Computed values

r2SCAN+rVV10 gives VWB3 in Cmcm (partner: Cu(001)) a work of adhesion to Cu(001) by r2SCAN+rVV10 of 4.19 J/m².
r2SCAN+rVV10 gives AlNi9Ge2 in P4/mmm (partner: Cu(001)) a work of adhesion to Cu(001) by r2SCAN+rVV10 of 4.88 J/m² and a wetting ratio with Cu(001) by r2SCAN+rVV10 of 1.19.
r2SCAN+rVV10 predicts that Ir6Er2B in Fm-3m (partner: Cu(001)) has a work of adhesion to Cu(001) by r2SCAN+rVV10 of 3.90 J/m² and a wetting ratio with Cu(001) by r2SCAN+rVV10 of 0.95.
r2SCAN+rVV10 gives anatase titanium dioxide (partner: Cu(001)) a work of adhesion to Cu(001) by r2SCAN+rVV10 of 0.99 J/m², a wetting ratio with Cu(001) by r2SCAN+rVV10 of 0.24 and an energy of the interface with Cu(001) by r2SCAN+rVV10 of 1.88 J/m².
r2SCAN+rVV10 predicts that Ga4Ti5O16 in C2/m (partner: Cu(001)) has a work of adhesion to Cu(001) by r2SCAN+rVV10 of 0.91 J/m², a wetting ratio with Cu(001) by r2SCAN+rVV10 of 0.22 and an energy of the interface with Cu(001) by r2SCAN+rVV10 of 1.89 J/m².
r2SCAN+rVV10 gives HfNF in C222_1 (partner: Cu(001)) a work of adhesion to Cu(001) by r2SCAN+rVV10 of 0.30 J/m².
r2SCAN+rVV10 predicts that ReErB4 in Pbam (partner: Cu(001)) has a work of adhesion to Cu(001) by r2SCAN+rVV10 of 3.35 J/m², a wetting ratio with Cu(001) by r2SCAN+rVV10 of 0.82 and an energy of the interface with Cu(001) by r2SCAN+rVV10 of 1.77 J/m².